First-principles data

Formula  Symmetry  Case  Functional  Remark  m_e* [mₑ]
Rb₂In₂As₂O  C2/m  -  r2SCAN meta-GGA  -  0.17
HfGeO₄  P2₁2₁2  -  r2SCAN meta-GGA  -  0.45
Ag7TaO6  R3  -  r2SCAN+D3(BJ)  -  0.48
ThOHCl  R-3m  -  HSE06+D3(BJ)  -  2.34
Co₂Ir₂Sb₄TeSe₃  P1  -  MS2  -  1.23
La₃O₄I  P4/mmm  -  r2SCAN meta-GGA  -  1.69
Zn₂AlNO₂  Cmc2₁  -  HSE06 hybrid DFT  -  0.29
WMo₂STe₃Se₂  Cm  -  r2SCAN+rVV10  doubtful  0.63
MgCd₂S₂Se  I-4m2  at the lattice parameters of MgZn₂S₂Se  r2SCAN+D3(BJ)  -  0.20
ScInAl₂N₄  C2/m  -  HSE06 hybrid DFT  -  0.54
Co₂WSi₃  P-4m2  -  HSE06 hybrid DFT  -  0.36
AuRhS₂  R-3m  -  TASK  -  0.35
In₂Ga₂AlN₅  R3m  -  DFT (PBEsol)  -  0.09
Li₂PbF₆  P-31m  -  revTPSS  -  0.83
ordered SiTe₀.₅S₁.₅  Cm  -  DFT-LDA  -  0.73
SrBiBO₄  C2/m  -  DFT-LDA  doubtful  0.76
Ti₂Pt₂TlSb  I-42d  -  DFT (PBEsol)  doubtful  0.79
MgGa2Te2Se2  C2  -  rev-vdW-DF2  -  0.17
YSc₃Al₂N₆  P2/m  -  WC  doubtful: the gap is so narrow that the bands may be inverted  0.19
CdScSbTe  R3m  -  MN15-L  -  0.54
Ba₃SrAu₂O₄Cl₂  Cm  -  r2SCAN meta-GGA  doubtful  0.70
K₂TeI₆  Fm-3m  -  r2SCAN meta-GGA  -  0.28
CsRbP2F8  C2  -  DFT-LDA  -  1.59
HfSe₂Cl₂  P-1  -  optB88-vdW  -  1.02